First-principles data

Q: What does DFT (r2SCAN) give for Sr<sub>3</sub>O<sub>2</sub>(O<sub>2</sub>) in #8?
A: The crystallographic density D<sub>x</sub> is 4.81 g/cm^3.

Q: What does r2SCAN+rVV10 give for Pb<sub>2</sub>InSe<sub>2</sub>Cl in #186?
A: The net magnetic moment μ is 0.0 μB/atom.

Q: What does AMSET (r2SCAN's bands fitted to HSE06's, with spin-orbit coupling) give for BeICl in Immm (temperature: 300, bands: hse06, carriers: holes, doping: 19)?
A: The Fröhlich scattering fraction for holes in the impurity-free crystal at 300 K is 50 %, the polar optical phonon scattering rate of holes in the pure crystal at 300 K is 47.0 per ps and the Seebeck coefficient calculated with AMSET at 300 K and a hole concentration of 10¹⁹ cm⁻³ is 366 μV/K.

Task: estimate the r2SCAN+rVV10 result for K5V3F20 in P-1.
Answer: V/N 15 A^3/atom